We ran HSE06 on an O vacancy holding one H in amorphous In2O3 (mean over sites) (remark: a learned potential made the glass; not checked against measurements; in r2SCAN it would probably ionise first at most sites) and found that its lowest single-hop barrier (charge +1, H moves among the metals) is 1.77 eV.
When the formation of HiPr-amd* and HCOO* from iPr-amd* and HCOOH* on the Cu(111) facet (HiPr-amd: N,N'-diisopropylacetamidine, iPr-amd: N,N'-diisopropylacetamidinate) is calculated with r2SCAN+rVV10//rev-vdW-DF2 (remark: the same calculation in rev-vdW-DF2 missed its lab check), the activation barrier from the separately adsorbed reactants is 0.08 eV.
We ran HSE06 on r2SCAN geometries on an O atom (bonded to 2 In and 1 Zn; 2.87 Å from the defect) at interstitial H (charge -1; as H on metal; nearest metals Zn at 1.6 Å, Zn at 1.7 Å, Zn at 2.6 Å, Zn at 2.6 Å and Zn at 2.8 Å) in In-Zn-O in the amorphous phase (In:Zn at. ratio 1:3) (remark: such values missed their lab check; a learned potential made the glass; usually not the lowest form at this charge; includes a lasting rearrangement of the glass) and found that its quadrupole coupling C_Q of ¹⁷O is 5.65 MHz.
We ran ωB97M-V//ωB97X-D3(BJ) on the gas-phase dissociative electron attachment e⁻ + Co(NH2)(chd) → Co(chd)⁻ + NH2 (chd: 1,3-cyclohexadiene) (remark: not checked against measurements; a ground state's spin is unsure) and found that its thermochemical threshold energy at 0 K is 3.12 eV.
We ran detailed balance with unit sticking on rev-vdW-DF2 on SiF2I2 on the Si-terminated (110) surface of Mo3Si (remark: this method missed its lab check on binding energies; some starts fell apart, so it may be short-lived) and found that its log10 of the desorption rate constant in s⁻¹ (200 °C) is -0.5, its log10 of the desorption rate constant in s⁻¹ (300 °C) is 2.5 and its log10 of the desorption rate constant in s⁻¹ (400 °C) is 4.5.
When atomic chlorine occupying a subsurface interstice of aluminum/scandium-terminated Al3Sc(111) (Cl: 1.1 at./nm², strongest-binding site 2.15–4.3 Å deep) is calculated with BEEF-vdW on rescaled rev-vdW-DF2 geometries (remark: the same calculation in rev-vdW-DF2 missed its lab check on pure metals; a host atom moved far off its site), the absorption energy (Cl taken from gaseous HCl minus ½ H2, negative if exothermic) is 3.73 eV and the energy relative to Cl on the surface is 5.30 eV.
We ran PBE0-D3(BJ) on the gas-phase reaction Hf(OMe)3(OiPr) → Hf(OH)(OMe)3 + propene (remark: not checked against measurements) and found that its reaction enthalpy at 298 K is 76.7 kJ/mol and its reaction entropy at 298 K and 1 bar is 196 J/(mol K).
We ran PBEsol on N at the Mo(110)/α-quartz SiO2(0001) coincidence interface with O-terminated SiO2 (1.19 nm² of interface per solute atom, surface cell ratio 17:6, relative rotation 4.7°, residual SiO2 strain -0.9% / -4.3%) (remark: not checked against measurements; an idealized interface, with no sites tried inside the SiO2; the partner has distorted) and found that its segregation energy from an interstitial site in bulk Mo (negative if bound) (most stable site) is -1.53 eV.